Relaxed structures from a DFT study of Cr on Si's site at the threading edge (a-type) dislocation in SiC (P63mc)

They can include metastable forms and reference structures, such as a clean host or a free molecule. Learned potentials proposed many of the starting structures, and made any amorphous part.

The defect in the dipole's cell (C240CrSi239, charge +1, net moment 1 μB), relaxed in r2SCAN:
480
Lattice="13.9724 -16.1839 0.0157 16.7774 16.1839 -0.0009 0 0 10.0766" pbc="T T T"
Si 14.812 -13.962 0.016
Si 13.482 -11.264 0.014
Si 16.609 -11.304 0.013
Si 10.419 -11.236 0.018
Si 9 -8.567 0.012
Si 12.036 -8.589 0.01
Si 7.487 -5.974 0.008
Si 3.01 -3.268 0.009
Si 8.907 -3.332 0.009
Si 24.579 -3.061 0.02
Si 9.952 -0.526 0.005
Si 26.507 -0.409 0.029
Si 29.595 -0.441 0.02
Si 4.047 2.109 0.013
Si 7.648 2.096 0.022
Si 25.469 2.317 0.029
Si 28.489 2.255 0.019
Si 22.581 2.583 0.039
Si 24.192 5.067 0.018
Si 21.187 5.208 0.013
Si 22.729 7.689 0.009
Si 21.202 10.249 0.005
Si 18.172 10.347 0.002
Si 16.811 13.046 0.005
Si 13.746 13.077 0.005
Si 4.81 -0.771 0.078
Si 7.117 -0.804 0.112
Si 23.383 -0.316 0.063
C 18.991 -0.113 1.833
C 16.851 2.406 1.843
C 19.722 2.594 1.807
C 14.84 -13.966 1.906
C 10.425 -11.253 1.901
C 13.493 -11.275 1.904
C 16.626 -11.311 1.91
C 8.999 -8.595 1.89
C 12.038 -8.607 1.897
C 15.118 -8.588 1.902
C 18.235 -8.566 1.906
C 21.333 -8.544 1.909
C 7.486 -6.01 1.88
C 10.507 -5.965 1.889
C 13.535 -5.905 1.894
C 16.624 -5.842 1.895
C 22.9 -5.764 1.907
C 19.764 -5.73 1.908
C 5.961 -3.472 1.852
C 8.913 -3.369 1.885
C 3.024 -3.263 1.89
C 11.859 -3.226 1.893
C 14.895 -3.165 1.889
C 18.035 -3.053 1.888
C 24.613 -3.081 1.916
C 21.385 -2.952 1.892
C 7.306 -0.764 1.936
C 4.681 -0.679 1.928
C 1.836 -0.493 1.88
C 10.041 -0.548 1.884
C 12.98 -0.458 1.883
C 15.996 -0.39 1.878
C 26.526 -0.415 1.917
C 29.587 -0.444 1.907
C 23.432 -0.317 1.933
C 4.101 2.099 1.899
C 7.503 2.056 1.903
C 10.777 2.211 1.889
C 28.509 2.249 1.904
C 13.882 2.298 1.872
C 25.484 2.303 1.904
C 22.596 2.496 1.89
C 5.818 4.814 1.894
C 8.977 4.884 1.899
C 12.102 4.973 1.886
C 15.155 5.041 1.873
C 24.194 5.03 1.894
C 18.147 5.12 1.861
C 21.186 5.138 1.884
C 22.725 7.649 1.884
C 10.47 7.669 1.892
C 13.561 7.7 1.885
C 16.607 7.724 1.878
C 19.651 7.695 1.879
C 21.202 10.217 1.877
C 18.177 10.333 1.884
C 12.055 10.386 1.891
C 15.136 10.38 1.887
C 16.817 13.033 1.891
C 13.762 13.063 1.895
Si 18.393 1.538 2.445
Si 13.208 -14.86 2.536
Si 11.919 -12.162 2.535
Si 15.016 -12.183 2.529
Si 10.501 -9.491 2.532
Si 13.566 -9.494 2.53
Si 16.671 -9.493 2.528
Si 19.789 -9.512 2.526
Si 9.003 -6.859 2.528
Si 5.949 -6.816 2.526
Si 12.033 -6.838 2.526
Si 15.098 -6.785 2.524
Si 18.216 -6.715 2.525
Si 21.327 -6.686 2.531
Si 7.458 -4.294 2.518
Si 4.452 -4.247 2.518
Si 10.427 -4.214 2.522
Si 13.418 -4.119 2.52
Si 16.517 -4.032 2.516
Si 26.14 -4.01 2.541
Si 19.727 -3.856 2.535
Si 5.983 -1.77 2.512
Si 8.736 -1.625 2.52
Si 3.194 -1.501 2.537
Si 11.578 -1.441 2.515
Si 14.571 -1.377 2.501
Si 17.698 -1.25 2.465
Si 28.002 -1.348 2.544
Si 5.703 0.981 2.474
Si 9.283 1.171 2.502
Si 2.367 1.256 2.51
Si 12.439 1.317 2.504
Si 15.473 1.39 2.49
Si 26.923 1.356 2.545
Si 4.207 3.915 2.503
Si 7.419 3.893 2.5
Si 10.592 4.015 2.507
Si 13.68 4.09 2.505
Si 25.649 4.074 2.539
Si 16.693 4.168 2.495
Si 19.669 4.307 2.503
Si 8.929 6.719 2.515
Si 12.035 6.775 2.514
Si 15.098 6.815 2.512
Si 24.235 6.768 2.534
Si 18.124 6.854 2.514
Si 21.182 6.855 2.527
Si 19.666 9.42 2.522
Si 10.483 9.486 2.52
Si 13.587 9.485 2.519
Si 16.639 9.478 2.519
Si 15.258 12.15 2.523
Si 18.269 12.083 2.524
Si 17.063 14.806 2.522
Si 22.973 -3.947 2.55
Si 24.912 -1.311 2.564
Si 23.929 1.447 2.557
Si 21.098 1.808 2.637
Si 22.661 4.238 2.555
Si 21.877 -1.266 2.656
C 5.96 -1.861 4.329
C 13.252 -14.865 4.435
C 11.938 -12.171 4.43
C 15.033 -12.187 4.429
C 10.506 -9.504 4.423
C 13.574 -9.501 4.426
C 16.676 -9.496 4.43
C 19.791 -9.525 4.435
C 9.004 -6.874 4.411
C 12.031 -6.852 4.418
C 5.945 -6.83 4.406
C 15.095 -6.792 4.424
C 18.219 -6.719 4.432
C 21.329 -6.697 4.437
C 4.444 -4.277 4.39
C 7.458 -4.327 4.394
C 10.422 -4.242 4.405
C 13.397 -4.135 4.415
C 16.501 -4.041 4.421
C 26.158 -4.014 4.442
C 19.737 -3.841 4.438
C 8.759 -1.703 4.401
C 3.235 -1.523 4.411
C 11.534 -1.47 4.41
C 14.514 -1.404 4.399
C 28.052 -1.355 4.438
C 17.623 -1.305 4.363
C 21.943 -1.287 4.404
C 24.966 -1.306 4.448
C 5.651 1.059 4.418
C 9.259 1.172 4.419
C 2.404 1.26 4.421
C 12.385 1.306 4.41
C 26.964 1.346 4.437
C 15.409 1.38 4.395
C 23.962 1.416 4.435
C 18.308 1.577 4.363
C 21.105 1.672 4.38
C 4.21 3.923 4.413
C 7.41 3.865 4.414
C 10.578 4.004 4.411
C 13.66 4.075 4.405
C 25.658 4.057 4.432
C 16.673 4.163 4.394
C 22.668 4.204 4.432
C 19.65 4.295 4.381
C 8.923 6.704 4.418
C 12.032 6.763 4.414
C 15.093 6.806 4.406
C 18.117 6.849 4.397
C 21.178 6.839 4.404
C 24.235 6.755 4.418
C 19.663 9.407 4.4
C 10.489 9.47 4.423
C 13.594 9.478 4.416
C 16.644 9.472 4.406
C 15.28 12.142 4.415
C 18.286 12.072 4.404
C 17.112 14.792 4.418
C 22.982 -3.98 4.458
Si 16.633 -11.316 5.043
Si 12.042 -8.616 5.048
Si 15.119 -8.596 5.045
Si 18.236 -8.578 5.045
Si 21.332 -8.559 5.047
Si 7.481 -6.029 5.046
Si 10.5 -5.982 5.046
Si 13.523 -5.917 5.042
Si 16.614 -5.854 5.041
Si 19.765 -5.746 5.042
Si 5.956 -3.518 5.048
Si 8.901 -3.424 5.049
Si 3.049 -3.277 5.038
Si 11.827 -3.245 5.04
Si 14.86 -3.181 5.035
Si 18.014 -3.074 5.032
Si 4.794 -0.698 5.004
Si 12.901 -0.47 5.038
Si 15.875 -0.376 5.026
Si 23.456 -0.346 5.023
Si 7.491 2.013 5.038
Si 4.103 2.112 5.026
Si 10.746 2.206 5.033
Si 13.832 2.288 5.03
Si 16.788 2.414 5.027
Si 22.574 2.435 5.047
Si 19.713 2.569 4.999
Si 5.817 4.801 5.031
Si 8.966 4.86 5.026
Si 12.088 4.961 5.029
Si 15.137 5.035 5.028
Si 18.137 5.119 5.028
Si 21.174 5.117 5.033
Si 22.72 7.639 5.046
Si 10.471 7.652 5.033
Si 13.56 7.693 5.034
Si 16.607 7.722 5.034
Si 19.648 7.688 5.037
Si 21.198 10.204 5.042
Si 18.186 10.328 5.037
Si 12.066 10.378 5.039
Si 15.149 10.376 5.039
Si 16.85 13.025 5.041
Si 13.796 13.058 5.042
Si 14.872 -13.971 5.053
Si 10.44 -11.262 5.056
Si 13.509 -11.283 5.05
Si 9.001 -8.603 5.051
Si 22.913 -5.788 5.055
Si 24.638 -3.085 5.057
Si 21.436 -2.95 5.057
Si 7.275 -1.026 5.1
Si 9.964 -0.564 5.061
Si 1.913 -0.501 5.061
Si 29.652 -0.452 5.062
Si 26.588 -0.423 5.06
Si 18.69 -0.059 5.062
Si 28.546 2.24 5.059
Si 25.512 2.287 5.064
Si 24.199 5.02 5.059
C 14.859 -13.967 6.948
C 13.5 -11.271 6.94
C 16.625 -11.309 6.939
C 10.435 -11.248 6.941
C 9.002 -8.584 6.931
C 12.039 -8.598 6.935
C 15.116 -8.587 6.938
C 18.234 -8.579 6.944
C 21.333 -8.554 6.947
C 7.485 -5.999 6.919
C 10.496 -5.949 6.927
C 13.525 -5.898 6.932
C 16.618 -5.848 6.938
C 19.754 -5.749 6.942
C 5.955 -3.498 6.909
C 8.874 -3.352 6.915
C 3.04 -3.276 6.907
C 11.82 -3.221 6.924
C 14.869 -3.164 6.925
C 18.015 -3.067 6.929
C 5.134 -0.782 6.877
C 6.774 -0.809 6.89
C 9.81 -0.551 6.938
C 2.031 -0.507 6.943
C 12.876 -0.468 6.924
C 15.921 -0.41 6.906
C 29.666 -0.449 6.949
C 18.963 -0.309 6.855
C 23.501 -0.328 6.915
C 4.103 2.114 6.929
C 7.583 2.088 6.936
C 10.794 2.227 6.929
C 28.531 2.248 6.947
C 13.873 2.295 6.92
C 16.855 2.377 6.909
C 22.607 2.493 6.933
C 19.718 2.621 6.868
C 5.828 4.794 6.933
C 8.993 4.897 6.922
C 12.108 4.984 6.921
C 15.16 5.041 6.915
C 24.196 5.043 6.937
C 18.15 5.136 6.905
C 21.182 5.169 6.905
C 10.47 7.678 6.929
C 13.564 7.71 6.924
C 16.609 7.736 6.917
C 19.648 7.712 6.913
C 22.723 7.67 6.921
C 21.197 10.226 6.915
C 18.181 10.342 6.917
C 12.049 10.402 6.933
C 15.142 10.392 6.926
C 16.843 13.036 6.924
C 13.769 13.073 6.932
C 22.882 -5.749 6.956
C 24.583 -3.053 6.958
C 21.314 -2.896 6.962
C 26.569 -0.413 6.952
C 25.507 2.306 6.952
Si 20.102 0.945 7.411
Si 4.581 -2.49 7.548
Si 16.339 -2.202 7.55
Si 19.534 -2.092 7.537
Si 18.225 3.415 7.542
Si 16.517 -13.111 7.574
Si 13.352 -13.048 7.576
Si 11.989 -10.368 7.572
Si 15.081 -10.39 7.568
Si 18.226 -10.435 7.568
Si 8.961 -10.316 7.577
Si 7.489 -7.711 7.568
Si 10.522 -7.704 7.569
Si 13.568 -7.69 7.566
Si 16.663 -7.672 7.564
Si 19.776 -7.619 7.566
Si 5.958 -5.18 7.566
Si 8.965 -5.096 7.569
Si 11.97 -5.006 7.562
Si 15.027 -4.966 7.559
Si 18.139 -4.892 7.556
Si 24.481 -4.867 7.574
Si 21.313 -4.795 7.571
Si 7.345 -2.546 7.571
Si 10.25 -2.332 7.562
Si 13.261 -2.258 7.555
Si 26.245 -2.187 7.578
Si 23.04 -2.097 7.585
Si 3.755 0.341 7.569
Si 8.09 0.336 7.586
Si 0.555 0.447 7.566
Si 11.234 0.452 7.564
Si 14.29 0.519 7.556
Si 28.198 0.482 7.582
Si 17.273 0.626 7.557
Si 25.134 0.558 7.595
Si 5.836 2.925 7.57
Si 9.122 3.09 7.556
Si 12.273 3.194 7.553
Si 27.069 3.177 7.581
Si 15.305 3.269 7.552
Si 24.12 3.316 7.59
Si 21.182 3.478 7.556
Si 7.386 5.769 7.553
Si 10.518 5.858 7.552
Si 13.607 5.923 7.552
Si 16.632 5.989 7.551
Si 19.655 6 7.559
Si 22.714 5.961 7.57
Si 21.189 8.516 7.562
Si 8.904 8.586 7.557
Si 12.016 8.599 7.556
Si 15.092 8.622 7.556
Si 18.14 8.6 7.556
Si 19.728 11.164 7.559
Si 13.629 11.292 7.559
Si 16.702 11.268 7.558
Si 18.422 13.905 7.559
Si 15.376 13.962 7.561
Cr 22.284 0.804 7.746
C 20.5 0.876 9.339
C 7.493 -7.695 9.447
C 5.963 -5.15 9.437
C 4.524 -2.476 9.431
C 7.404 -2.505 9.436
C 3.566 0.369 9.438
C 8.291 0.375 9.441
C 11.351 0.474 9.445
C 14.401 0.532 9.443
C 17.463 0.613 9.418
C 12.32 3.209 9.449
C 15.362 3.28 9.431
C 18.294 3.398 9.402
C 21.209 3.539 9.417
C 13.625 5.932 9.445
C 16.652 5.986 9.435
C 19.663 6.017 9.437
C 22.721 5.979 9.446
C 21.195 8.527 9.444
C 15.093 8.625 9.448
C 18.138 8.606 9.444
C 19.715 11.169 9.448
C 14.431 -15.725 9.466
C 16.488 -13.102 9.476
C 13.314 -13.039 9.47
C 11.974 -10.36 9.464
C 15.069 -10.382 9.47
C 18.227 -10.433 9.474
C 8.954 -10.306 9.458
C 10.524 -7.694 9.456
C 13.569 -7.679 9.462
C 16.667 -7.664 9.466
C 19.776 -7.604 9.473
C 22.877 -7.588 9.475
C 8.983 -5.078 9.451
C 11.988 -4.988 9.457
C 15.046 -4.95 9.457
C 18.153 -4.874 9.46
C 24.473 -4.86 9.475
C 21.316 -4.782 9.475
C 10.303 -2.306 9.451
C 13.316 -2.239 9.452
C 16.393 -2.181 9.451
C 26.204 -2.185 9.479
C 19.584 -2.061 9.458
C 23.022 -2.085 9.489
C 28.121 0.488 9.474
C 25.03 0.55 9.491
C 5.841 2.884 9.468
C 9.159 3.107 9.463
C 27.031 3.184 9.467
C 24.103 3.334 9.459
C 7.389 5.773 9.46
C 10.531 5.87 9.456
C 12.017 8.606 9.454
C 13.613 11.297 9.455
C 16.686 11.276 9.452
C 18.373 13.915 9.45
C 15.33 13.969 9.456
C 22.047 0.863 9.603
Si 16.928 2.388 10.048
Si 19.82 2.583 10.02
Si 15.113 -8.58 10.085
Si 18.233 -8.575 10.084
Si 21.333 -8.547 10.087
Si 10.506 -5.938 10.084
Si 13.535 -5.886 10.08
Si 16.626 -5.838 10.077
Si 19.754 -5.748 10.085
Si 22.884 -5.746 10.086
Si 5.956 -3.433 10.067
Si 11.857 -3.2 10.081
Si 14.903 -3.147 10.073
Si 18.044 -3.054 10.067
Si 21.322 -2.924 10.075
Si 1.904 -0.496 10.073
Si 12.969 -0.447 10.074
Si 16.032 -0.386 10.068
Si 19.183 -0.266 10.079
Si 10.85 2.24 10.075
Si 13.933 2.311 10.064
Si 5.828 4.793 10.071
Si 9.009 4.91 10.076
Si 12.128 4.996 10.071
Si 15.181 5.052 10.065
Si 18.179 5.131 10.065
Si 10.476 7.685 10.073
Si 13.569 7.716 10.072
Si 16.616 7.737 10.073
Si 19.651 7.731 10.08
Si 12.047 10.404 10.075
Si 15.134 10.396 10.077

The defect in the dipole's cell (C240CrSi239, charge +2), relaxed in r2SCAN:
480
Lattice="13.9724 -16.1839 0.0157 16.7774 16.1839 -0.0009 0 0 10.0766" pbc="T T T"
Si 19.749 -5.741 0.013
Si 21.307 -2.9 0.027
Si 16.011 -0.396 0.014
Si 4.056 2.115 0.009
Si 7.647 2.11 0.02
Si 10.848 2.249 0.003
Si 9.012 4.922 0.003
Si 4.811 -0.772 0.05
Si 7.103 -0.801 0.074
Si 19.17 -0.278 0.074
Si 23.33 -0.296 0.05
C 5.959 -3.483 1.847
C 22.637 2.523 1.835
C 19.728 2.574 1.836
C 14.855 -13.969 1.899
C 13.503 -11.277 1.897
C 16.634 -11.313 1.908
C 10.439 -11.25 1.887
C 9.004 -8.596 1.881
C 12.041 -8.607 1.892
C 15.117 -8.591 1.901
C 18.233 -8.565 1.908
C 21.333 -8.532 1.911
C 7.483 -6.02 1.874
C 10.501 -5.966 1.886
C 13.525 -5.906 1.896
C 16.611 -5.848 1.901
C 19.748 -5.731 1.913
C 22.888 -5.732 1.91
C 8.898 -3.372 1.883
C 3.029 -3.273 1.886
C 11.838 -3.225 1.896
C 14.871 -3.168 1.9
C 18.001 -3.066 1.906
C 24.599 -3.063 1.903
C 21.333 -2.923 1.922
C 4.714 -0.669 1.916
C 7.271 -0.74 1.917
C 1.875 -0.489 1.868
C 9.971 -0.527 1.876
C 12.936 -0.453 1.889
C 15.974 -0.399 1.902
C 26.531 -0.41 1.9
C 29.608 -0.444 1.895
C 23.418 -0.262 1.934
C 19.026 -0.193 1.938
C 4.118 2.099 1.899
C 7.51 2.064 1.905
C 10.779 2.218 1.896
C 28.526 2.249 1.89
C 13.885 2.294 1.889
C 25.512 2.318 1.877
C 16.87 2.378 1.873
C 5.824 4.821 1.895
C 8.98 4.892 1.903
C 12.106 4.978 1.894
C 15.164 5.029 1.885
C 24.211 5.035 1.871
C 18.157 5.101 1.873
C 21.185 5.13 1.875
C 22.726 7.64 1.875
C 10.468 7.683 1.895
C 13.565 7.699 1.888
C 16.613 7.713 1.882
C 19.651 7.685 1.876
C 21.201 10.206 1.872
C 18.179 10.325 1.881
C 12.052 10.395 1.888
C 15.138 10.376 1.885
C 16.823 13.028 1.885
C 13.763 13.063 1.886
Si 13.222 -14.86 2.526
Si 11.93 -12.163 2.524
Si 15.025 -12.184 2.524
Si 10.506 -9.493 2.523
Si 13.568 -9.497 2.526
Si 16.672 -9.493 2.527
Si 19.791 -9.501 2.528
Si 9.002 -6.867 2.523
Si 5.947 -6.831 2.521
Si 12.029 -6.842 2.525
Si 15.09 -6.791 2.527
Si 18.208 -6.715 2.528
Si 21.322 -6.668 2.53
Si 4.447 -4.269 2.518
Si 7.452 -4.316 2.52
Si 10.416 -4.223 2.525
Si 13.401 -4.125 2.526
Si 16.494 -4.045 2.527
Si 26.127 -3.998 2.531
Si 19.711 -3.851 2.531
Si 22.927 -3.876 2.53
Si 5.978 -1.814 2.536
Si 8.701 -1.654 2.538
Si 3.211 -1.528 2.54
Si 11.544 -1.453 2.527
Si 14.544 -1.387 2.52
Si 17.665 -1.285 2.514
Si 24.876 -1.29 2.528
Si 28.004 -1.349 2.529
Si 5.73 0.996 2.472
Si 9.282 1.206 2.509
Si 2.385 1.264 2.506
Si 12.436 1.326 2.517
Si 15.475 1.383 2.514
Si 26.938 1.358 2.522
Si 18.417 1.504 2.493
Si 23.96 1.464 2.514
Si 4.217 3.921 2.503
Si 7.424 3.907 2.503
Si 10.596 4.028 2.514
Si 13.683 4.09 2.517
Si 16.704 4.15 2.512
Si 25.665 4.079 2.518
Si 22.677 4.247 2.517
Si 19.681 4.286 2.515
Si 8.929 6.734 2.517
Si 12.034 6.786 2.518
Si 15.101 6.808 2.518
Si 18.129 6.837 2.517
Si 21.182 6.844 2.519
Si 24.241 6.766 2.518
Si 19.663 9.406 2.52
Si 10.471 9.512 2.516
Si 13.584 9.488 2.517
Si 16.639 9.467 2.519
Si 15.255 12.145 2.517
Si 18.267 12.07 2.521
Si 17.077 14.795 2.517
Si 21.167 1.81 2.563
Cr 21.504 -0.922 2.674
C 5.954 -1.875 4.333
C 21.173 1.706 4.327
C 13.271 -14.868 4.425
C 11.949 -12.172 4.419
C 15.043 -12.189 4.424
C 10.51 -9.503 4.414
C 13.575 -9.503 4.421
C 16.678 -9.497 4.429
C 19.793 -9.517 4.437
C 9.001 -6.876 4.405
C 12.024 -6.852 4.416
C 5.943 -6.839 4.4
C 15.084 -6.797 4.426
C 18.208 -6.719 4.436
C 21.322 -6.678 4.439
C 4.443 -4.288 4.387
C 7.451 -4.333 4.392
C 10.405 -4.239 4.405
C 13.377 -4.138 4.42
C 16.475 -4.054 4.432
C 26.156 -4.01 4.433
C 22.96 -3.913 4.446
C 19.707 -3.838 4.445
C 8.726 -1.69 4.4
C 3.243 -1.534 4.404
C 11.502 -1.467 4.414
C 14.477 -1.408 4.415
C 28.065 -1.361 4.422
C 17.555 -1.33 4.403
C 24.976 -1.31 4.416
C 21.887 -1.207 4.388
C 5.68 1.044 4.418
C 9.258 1.185 4.424
C 2.421 1.256 4.417
C 12.382 1.309 4.422
C 26.989 1.346 4.416
C 15.411 1.372 4.418
C 24.006 1.437 4.404
C 18.325 1.538 4.403
C 4.221 3.922 4.412
C 7.416 3.875 4.416
C 10.58 4.012 4.418
C 13.662 4.074 4.417
C 16.682 4.143 4.411
C 25.675 4.063 4.412
C 19.675 4.245 4.395
C 22.678 4.212 4.395
C 8.923 6.716 4.42
C 12.029 6.773 4.418
C 15.097 6.797 4.412
C 18.127 6.821 4.401
C 21.178 6.826 4.396
C 24.239 6.755 4.403
C 19.663 9.394 4.397
C 10.477 9.498 4.422
C 13.593 9.478 4.415
C 16.647 9.457 4.406
C 15.284 12.135 4.409
C 18.288 12.062 4.399
C 17.126 14.785 4.409
Si 14.884 -13.971 5.048
Si 10.452 -11.261 5.044
Si 13.516 -11.284 5.044
Si 16.639 -11.316 5.042
Si 9.004 -8.607 5.043
Si 12.042 -8.618 5.044
Si 15.117 -8.6 5.045
Si 18.234 -8.575 5.048
Si 21.332 -8.546 5.05
Si 7.479 -6.04 5.044
Si 10.494 -5.984 5.045
Si 13.514 -5.922 5.045
Si 16.6 -5.862 5.049
Si 19.751 -5.746 5.049
Si 3.046 -3.292 5.037
Si 11.811 -3.247 5.046
Si 14.838 -3.188 5.047
Si 4.787 -0.696 5.007
Si 12.876 -0.467 5.049
Si 26.61 -0.419 5.043
Si 23.553 -0.303 5.015
Si 7.508 2.033 5.044
Si 4.112 2.114 5.028
Si 10.751 2.217 5.043
Si 28.563 2.24 5.047
Si 13.834 2.289 5.047
Si 25.549 2.297 5.048
Si 19.73 2.516 5.049
Si 22.649 2.47 5.039
Si 5.822 4.811 5.034
Si 8.971 4.874 5.031
Si 12.091 4.97 5.037
Si 15.144 5.026 5.041
Si 24.216 5.022 5.042
Si 18.152 5.088 5.042
Si 21.185 5.106 5.032
Si 22.721 7.628 5.039
Si 10.467 7.67 5.036
Si 13.564 7.692 5.038
Si 16.614 7.704 5.038
Si 19.651 7.674 5.037
Si 21.196 10.189 5.041
Si 18.187 10.315 5.036
Si 12.066 10.385 5.037
Si 15.152 10.367 5.037
Si 16.851 13.017 5.036
Si 13.799 13.055 5.034
Si 22.898 -5.755 5.052
Si 5.951 -3.534 5.054
Si 8.885 -3.421 5.053
Si 17.977 -3.09 5.058
Si 24.644 -3.075 5.053
Si 21.381 -2.967 5.06
Si 7.245 -0.978 5.098
Si 9.943 -0.551 5.063
Si 1.918 -0.501 5.055
Si 29.662 -0.453 5.051
Si 15.837 -0.387 5.056
Si 18.6 -0.097 5.134
Si 16.797 2.398 5.058
C 14.872 -13.968 6.942
C 13.508 -11.273 6.934
C 16.631 -11.308 6.937
C 10.445 -11.248 6.928
C 9.008 -8.58 6.921
C 12.041 -8.598 6.93
C 15.116 -8.588 6.938
C 18.234 -8.576 6.946
C 21.333 -8.544 6.949
C 7.484 -6.001 6.916
C 10.493 -5.947 6.925
C 13.518 -5.899 6.934
C 16.608 -5.851 6.945
C 19.747 -5.742 6.949
C 5.951 -3.502 6.909
C 3.039 -3.283 6.903
C 8.866 -3.349 6.914
C 11.808 -3.219 6.927
C 14.852 -3.167 6.935
C 17.993 -3.076 6.949
C 24.596 -3.06 6.949
C 5.128 -0.784 6.876
C 6.764 -0.805 6.893
C 2.04 -0.511 6.935
C 9.795 -0.545 6.938
C 12.858 -0.465 6.933
C 29.683 -0.453 6.938
C 15.898 -0.411 6.936
C 26.602 -0.42 6.933
C 18.935 -0.318 6.901
C 23.546 -0.337 6.895
C 4.113 2.115 6.927
C 7.586 2.096 6.937
C 10.794 2.233 6.937
C 28.549 2.246 6.935
C 13.874 2.294 6.937
C 25.528 2.302 6.93
C 16.865 2.361 6.937
C 22.637 2.543 6.893
C 19.748 2.566 6.9
C 5.833 4.8 6.934
C 8.996 4.906 6.926
C 12.11 4.988 6.929
C 15.166 5.03 6.927
C 18.163 5.11 6.916
C 24.213 5.054 6.916
C 21.185 5.168 6.897
C 10.469 7.688 6.931
C 13.568 7.705 6.928
C 16.616 7.721 6.92
C 19.649 7.705 6.911
C 22.725 7.666 6.913
C 21.197 10.219 6.912
C 18.183 10.334 6.915
C 12.053 10.4 6.93
C 15.147 10.383 6.923
C 16.848 13.031 6.918
C 13.78 13.066 6.923
C 22.877 -5.728 6.952
C 21.299 -2.862 6.955
Si 4.575 -2.496 7.543
Si 22.338 0.845 7.542
Si 21.202 3.478 7.545
Si 16.524 -13.108 7.57
Si 13.362 -13.049 7.567
Si 11.995 -10.369 7.564
Si 15.085 -10.39 7.566
Si 18.229 -10.429 7.569
Si 8.972 -10.314 7.562
Si 7.491 -7.717 7.561
Si 10.524 -7.705 7.563
Si 13.567 -7.692 7.565
Si 16.66 -7.674 7.568
Si 19.775 -7.612 7.57
Si 22.876 -7.583 7.573
Si 5.956 -5.188 7.563
Si 8.961 -5.099 7.566
Si 11.965 -5.007 7.563
Si 15.018 -4.97 7.566
Si 18.127 -4.895 7.569
Si 24.488 -4.862 7.57
Si 21.306 -4.778 7.575
Si 7.338 -2.546 7.563
Si 10.241 -2.329 7.562
Si 13.249 -2.258 7.563
Si 16.32 -2.207 7.568
Si 26.256 -2.193 7.568
Si 19.505 -2.087 7.565
Si 23.072 -2.079 7.571
Si 3.753 0.345 7.563
Si 8.083 0.346 7.58
Si 0.562 0.446 7.557
Si 11.224 0.458 7.567
Si 14.277 0.517 7.574
Si 25.165 0.54 7.567
Si 28.214 0.479 7.569
Si 17.271 0.606 7.595
Si 20.116 0.886 7.554
Si 5.841 2.934 7.57
Si 9.126 3.102 7.56
Si 12.277 3.199 7.564
Si 27.084 3.174 7.566
Si 15.316 3.26 7.571
Si 24.142 3.327 7.556
Si 18.255 3.385 7.561
Si 7.39 5.78 7.556
Si 10.521 5.869 7.557
Si 13.615 5.921 7.559
Si 16.644 5.973 7.559
Si 19.663 5.991 7.557
Si 22.72 5.954 7.558
Si 21.19 8.506 7.558
Si 12.021 8.601 7.557
Si 15.099 8.613 7.557
Si 18.143 8.59 7.556
Si 19.727 11.154 7.555
Si 13.634 11.286 7.555
Si 16.703 11.261 7.554
Si 18.421 13.9 7.553
Si 15.38 13.958 7.552
C 8.96 -10.308 9.443
C 7.494 -7.7 9.44
C 5.961 -5.155 9.435
C 8.978 -5.078 9.449
C 4.523 -2.48 9.427
C 7.397 -2.505 9.431
C 3.57 0.372 9.432
C 8.282 0.383 9.435
C 20.411 0.88 9.437
C 22.041 0.857 9.43
C 27.045 3.185 9.45
C 24.109 3.329 9.423
C 18.296 3.384 9.424
C 21.203 3.524 9.409
C 16.658 5.976 9.443
C 19.666 6.007 9.435
C 22.723 5.971 9.434
C 21.196 8.519 9.439
C 15.098 8.62 9.449
C 18.141 8.598 9.443
C 19.716 11.163 9.445
C 16.689 11.272 9.448
C 18.376 13.913 9.444
C 15.334 13.968 9.447
C 14.44 -15.726 9.458
C 16.499 -13.1 9.473
C 13.326 -13.04 9.462
C 11.982 -10.36 9.456
C 15.075 -10.382 9.467
C 18.231 -10.429 9.475
C 10.525 -7.694 9.451
C 13.569 -7.679 9.461
C 16.665 -7.664 9.469
C 19.774 -7.598 9.476
C 22.876 -7.575 9.477
C 11.98 -4.986 9.458
C 15.037 -4.951 9.464
C 18.141 -4.876 9.471
C 24.473 -4.853 9.47
C 21.306 -4.768 9.479
C 10.29 -2.301 9.452
C 13.3 -2.237 9.46
C 16.374 -2.185 9.467
C 26.206 -2.184 9.467
C 19.562 -2.062 9.482
C 23.013 -2.078 9.479
C 11.335 0.478 9.45
C 14.383 0.529 9.461
C 25.027 0.55 9.464
C 28.129 0.488 9.461
C 17.447 0.598 9.469
C 5.848 2.889 9.468
C 9.159 3.114 9.467
C 12.321 3.211 9.46
C 15.366 3.27 9.452
C 7.392 5.782 9.463
C 10.534 5.878 9.461
C 13.631 5.929 9.454
C 12.02 8.609 9.455
C 13.617 11.295 9.45
Si 22.582 2.54 10.047
Si 19.818 2.563 10.049
Si 14.822 -13.961 10.085
Si 13.489 -11.265 10.084
Si 16.616 -11.3 10.088
Si 10.427 -11.238 10.08
Si 9.002 -8.573 10.079
Si 12.038 -8.591 10.082
Si 15.113 -8.581 10.084
Si 18.233 -8.57 10.086
Si 21.334 -8.534 10.09
Si 7.485 -5.982 10.079
Si 10.503 -5.941 10.081
Si 13.529 -5.888 10.082
Si 16.618 -5.841 10.083
Si 22.88 -5.727 10.089
Si 5.952 -3.44 10.057
Si 3.007 -3.276 10.078
Si 8.9 -3.334 10.079
Si 11.845 -3.2 10.082
Si 14.888 -3.151 10.083
Si 18.026 -3.058 10.084
Si 24.568 -3.047 10.086
Si 1.912 -0.497 10.058
Si 9.93 -0.518 10.065
Si 12.948 -0.447 10.079
Si 26.501 -0.406 10.088
Si 29.6 -0.442 10.084
Si 13.932 2.309 10.08
Si 25.475 2.317 10.075
Si 28.499 2.254 10.082
Si 16.933 2.376 10.074
Si 5.833 4.805 10.072
Si 12.131 5.002 10.078
Si 15.187 5.045 10.077
Si 18.186 5.117 10.072
Si 24.197 5.056 10.071
Si 21.19 5.19 10.078
Si 10.476 7.698 10.075
Si 13.572 7.716 10.075
Si 16.619 7.728 10.075
Si 19.652 7.72 10.076
Si 22.73 7.678 10.076
Si 21.201 10.238 10.076
Si 18.171 10.339 10.076
Si 12.045 10.41 10.072
Si 15.135 10.392 10.074
Si 16.811 13.042 10.074
Si 13.745 13.077 10.072
